Computed values

At the r²SCAN+rVV10 level, Sn2PbBaSe4 [P2/m, no. 10] shows an electron DOS effective mass of 0.28 m₀, an electron effective density of states (Nc) at 300 K of 3.6e+18 per cm³, an energy separation to the next conduction band of 0.24 eV, a hole eff. mass of 0.13 m₀, a hole density-of-states effective mass of 0.17 m₀ and an effective valence band density of states (300 K) of 1.8e+18 per cm³.

According to r²SCAN, GaNb3P6O24 [R3, no. 146] has an electron DOS effective mass of 6.8 m₀, an electron effective density of states (Nc) at 300 K of 4.4e+20 per cm³, an energy separation to the next conduction band of 0.00 eV, a hole eff. mass of 10 m₀, a hole density-of-states effective mass of 15 m₀ and an effective valence band density of states (300 K) of 1.5e+21 per cm³.

At the r²SCAN level, Ga2In6PtO8 [Fm-3m, no. 225] shows an electron DOS effective mass of 0.14 m₀, an electron effective density of states (Nc) at 300 K of 1.3e+18 per cm³, an energy separation to the next conduction band of 3.12 eV, a hole eff. mass of 5.5 m₀, a hole density-of-states effective mass of 29 m₀ and an effective valence band density of states (300 K) of 3.9e+21 per cm³.

At the r²SCAN+U level, BaTi3(BO3)4 [C2] shows an electron DOS effective mass of 23 m₀, an electron effective density of states (Nc) at 300 K of 2.7e+21 per cm³, an energy separation to the next conduction band of the same spin of 0.00 eV, a hole eff. mass of 27 m₀, a hole density-of-states effective mass of 17 m₀ and an effective valence band density of states (300 K) of 1.8e+21 per cm³.

According to r²SCAN, ScAlB2O6 [R-3, no. 148] has an electron DOS effective mass of 8.4 m₀, an electron effective density of states (Nc) at 300 K of 6.1e+20 per cm³, an energy separation to the next conduction band of 0.10 eV, a hole eff. mass of 2.1 m₀, a hole density-of-states effective mass of 3.9 m₀ and an effective valence band density of states (300 K) of 1.9e+20 per cm³.

At the r²SCAN level, TiYBO5 [C2/c, no. 15] shows an electron DOS effective mass of 2.3 m₀, an electron effective density of states (Nc) at 300 K of 8.7e+19 per cm³, an energy separation to the next conduction band of 0.30 eV, a hole eff. mass of 2.6 m₀, a hole density-of-states effective mass of 4.9 m₀ and an effective valence band density of states (300 K) of 2.7e+20 per cm³.

At the r²SCAN level, Ag2SbBS4 [Pmn2_1, no. 31] shows an electron DOS effective mass of 1.3 m₀, an electron effective density of states (Nc) at 300 K of 3.6e+19 per cm³, an energy separation to the next conduction band of 0.08 eV, a hole eff. mass of 0.82 m₀, a hole density-of-states effective mass of 1.4 m₀ and an effective valence band density of states (300 K) of 4.1e+19 per cm³.

According to r²SCAN, RhLi3O4 [C2/m, no. 12] has an electron DOS effective mass of 13 m₀, an electron effective density of states (Nc) at 300 K of 1.2e+21 per cm³, an energy separation to the next conduction band of the same spin of 0.02 eV, a hole eff. mass of 2.4 m₀, a hole density-of-states effective mass of 8.6 m₀ and an effective valence band density of states (300 K) of 6.3e+20 per cm³.

At the r²SCAN level, Ca2SrAsN [P4/mmm, no. 123] shows an electron DOS effective mass of 0.35 m₀, an electron effective density of states (Nc) at 300 K of 5.2e+18 per cm³, an energy separation to the next conduction band of 0.18 eV, a hole eff. mass of 0.33 m₀, a hole density-of-states effective mass of 0.36 m₀ and an effective valence band density of states (300 K) of 5.5e+18 per cm³.

At the r²SCAN+rVV10 level, C5H8N6OS2 [P-1, no. 2] shows an electron DOS effective mass of 6.5 m₀, an electron effective density of states (Nc) at 300 K of 4.2e+20 per cm³, an energy separation to the next conduction band of 0.08 eV, a hole eff. mass of 16 m₀, a hole density-of-states effective mass of 11 m₀ and an effective valence band density of states (300 K) of 9.4e+20 per cm³.

According to r²SCAN, ReBaN3 [C2/c, no. 15] has an electron DOS effective mass of 2.6 m₀, an electron effective density of states (Nc) at 300 K of 1.1e+20 per cm³, an energy separation to the next conduction band of 0.09 eV, a hole eff. mass of 5.3 m₀, a hole density-of-states effective mass of 6.2 m₀ and an effective valence band density of states (300 K) of 3.9e+20 per cm³.

At the r²SCAN level, V3AgO8 [P-3m1, no. 164] shows an electron DOS effective mass of 2.4 m₀, an electron effective density of states (Nc) at 300 K of 9.5e+19 per cm³, an energy separation to the next conduction band of 0.00 eV, a hole eff. mass of 9.6 m₀, a hole density-of-states effective mass of 17 m₀ and an effective valence band density of states (300 K) of 1.8e+21 per cm³.

At the r²SCAN+U level, PmMo3B4O12 [R32, no. 155] shows an electron DOS effective mass of 15 m₀, an electron effective density of states (Nc) at 300 K of 1.5e+21 per cm³, an energy separation to the next conduction band of the same spin of 0.00 eV, a hole eff. mass of 11 m₀, a hole density-of-states effective mass of 9.4 m₀ and an effective valence band density of states (300 K) of 7.2e+20 per cm³.

According to r²SCAN+rVV10, C11H18BNO5 [P21] has an electron DOS effective mass of 3.0 m₀, an electron effective density of states (Nc) at 300 K of 1.3e+20 per cm³, an energy separation to the next conduction band of 0.57 eV, a hole eff. mass of 7.1 m₀, a hole density-of-states effective mass of 12 m₀ and an effective valence band density of states (300 K) of 1.1e+21 per cm³.

According to r²SCAN, Pt2AgSe4 [P2/m, no. 10] has an electron DOS effective mass of 0.34 m₀, an electron effective density of states (Nc) at 300 K of 4.9e+18 per cm³, an energy separation to the next conduction band of 0.26 eV, a hole eff. mass of 0.78 m₀, a hole density-of-states effective mass of 1.1 m₀ and an effective valence band density of states (300 K) of 2.8e+19 per cm³.

According to r²SCAN, Cs8Ta6O19 [I4/m] has an electron DOS effective mass of 0.76 m₀, an electron effective density of states (Nc) at 300 K of 1.7e+19 per cm³, an energy separation to the next conduction band of 0.45 eV, a hole density-of-states effective mass of 27 m₀, an effective valence band density of states (300 K) of 3.5e+21 per cm³ and an energy offset between the first and second valence bands of 0.00 eV.